formula, space group, case, theory, ΔE_f [eV per atom], measured
BaCaAu2, #59, -, r2SCAN, -0.79, -
TaW2C, #139, -, r2SCANh, -0.26, -
SnSiN2, #64, -, r2SCAN, -0.44, -
ZrVSb, #164, spin polarisation off, r2SCAN, -0.31, -
TaTc2Sb, Fm-3m, -, r2SCAN, -0.28, -
NiAs-type ScTe, #194, -, r2SCAN+rVV10, -1.36, -
Rb2Sr(TeO3)2, R-3m, -, r2SCAN, -1.81, -
SrPtBr6, #166, -, r2SCAN+rVV10, -1.06, -
Cs2CdO2, #139, -, HSE06, -1.01, -
MgMo3S4, #1, -, r2SCAN, -0.98, -
K2Cd2PbAs, #99, -, r2SCAN, -0.37, -
NaPtB, #64, -, r2SCAN, -0.30, -
PdGa2Br8, #12, -, r2SCAN+rVV10, -0.77, -
GaAlTeO6, P312, -, PBE, -1.68, -
Ac2RhTl4In4, #123, -, r2SCAN, -0.44, -
KBi(IO3)4, #18, -, r2SCAN+rVV10, -0.73, -
NaYZnSe3, Cmcm, -, r2SCAN+rVV10, -1.53, -
MgAl2Se4, #166, -, r2SCAN+rVV10, -1.13, -
ilmenite-type MnTiO3, -, -, r2SCAN+U, -2.84, "formation enthalpy = -1359 kJ/mol (hexagonal, 298 K)"
SrPd2P4, #139, -, r2SCAN, -0.69, -
V2IrB2, #65, -, r2SCAN, -0.75, -
Ba2CaCl6, #71, -, r2SCAN+rVV10, -2.91, -
KTlCu2O2, #44, -, r2SCAN, -0.84, -
KWB3O8, #1, -, r2SCAN, -2.43, -
HfRu3C, #221, -, PBEsol, -0.39, -
BeHI, #19, -, r2SCAN+rVV10, -0.36, -
K2BaO2, #164, -, r2SCAN, -1.76, -
K2NbO3F, #107, -, PBEsol, -2.63, -
ZrNiGe, #62, -, HSE06, -0.87, -
perovskite-type CeRh3B, -, -, r2SCAN, -0.80, -
WMo2B2, #127, -, r2SCAN, -0.36, -
CsLuO2, #166, -, r2SCAN, -2.86, -